First-principles data

Heusler Co2MnGe, aluminum dopant on a manganese site (Al_Mn), 25% Al substitution / DFT-r2SCAN / lattice constant a: 5.686 Å / mean distance from the doped site to its 8 nearest neighbours: 2.454 Å / change in volume per atom: 0.052 %
orthorhombic SnCdTlKTe4 in I222 / DFT-HSE06 / lattice constant a: 7.349 Å / lattice constant b: 8.633 Å / lattice constant c: 8.706 Å / density: 5.923 g/cm³ / mean distance to the nearest neighbour: 3.003 Å / shortest distance between two atoms: 2.770 Å
triclinic AgCuNi4 in P-1 / DFT-PBEsol / lattice constant a: 3.538 Å / lattice constant b: 4.425 Å / lattice constant c: 5.096 Å / density: 9.714 g/cm³ / mean distance to the nearest neighbour: 2.463 Å / mean distance from Ni to its 12 nearest neighbours: 2.536 Å
Ba4SrCa2 in R-3m, Ta substituting for Ca, 25% Ta / DFT-r2SCAN / lattice constant a: 6.521 Å / lattice constant c: 28.41 Å / mean distance from the doped site to its 8 nearest neighbours: 3.794 Å / change in volume per atom: -11.02 %